First-principles data

At the r2SCAN+D3(BJ)-ATM level, a (001)-oriented surface of RbNaCdO2 (#15) (7.2 Å thin film) shows a surface formation energy of 0.7 J m-2.
At the rev-vdW-DF2 level, a sheet of YI3 (R-3) (1 layer) shows an E_vac − E_CBM of 3.8 eV.
At the RS-DDH level, a Mg_Si center in CdI2-type SiS2 (Mg doping level: 4.17%) shows a calculated max. energy gap near EF of 1.663 eV.
At the PBEsol level, Ag4ZnIn2 (#12) shows a θD^el of 218.6 K.
At the TASK level, Bi substituting for Po in La2S2Po (P-3m1) (1 in 6) shows a M_tot per cell of 1.01 Bohr magnetons and a maximum site-projected spin moment of 0.334 Bohr magnetons.
At the PBEsol level, a (001)-oriented surface of Mg4YPt2 (#136) (8.9 Å thin film) (remark: doubtful) shows a near-Fermi-level density of states (DOS, window half-width ≈ 0.2 eV) of 0.541 states/eV per atom.
At the HISS level, a (110)-oriented surface of ordered Cd0.5Zn0.5S (#33) (10.3 Å thin film) shows a calculated band gap Eg of 3.1 eV.
At the PBEsol level, L12 MnPt3 (Pm-3m) shows a near-Fermi-level density of states (DOS, window half-width ≈ 0.4 eV) of 0.844 states/eV per atom, a spin polarisation near the Fermi level of 37.17 % and a maximum site-projected spin moment of 3.768 Bohr magnetons. Measurements on it find an ordered moment of 3.64 μB (Cu3Au type, for Mn).
According to PBEsol+D3(BJ), a (100) film of RbO2 (about 10 Å thick, with Ba for the outermost Rb) (remark: doubtful) has a work function Φ of 3.6 eV.
At the PBEsol level, a Mn_Mg center in rock-salt MgSe (substituted fraction x = 1/27) shows a calculated max. energy gap near EF of 1.223 eV and a calculated occupied-unoccupied gap of 1.223 eV. Experiment gives undoped MgSe (zincblende, F-43m) a band gap of 4.0 eV.
According to LDA, Br substituting for Te (site 2 of 3) in Pb2SeTe (Pm) (1 in 6) (remark: doubtful: it includes the strain energy of another functional's geometry) has a substitution energy of -1.0 eV.
According to BEEF-vdW, a (11-20)-oriented surface of Rh3Cu (#166) (8.0 Å thin film) has a calculated band gap Eg of 0.0 eV.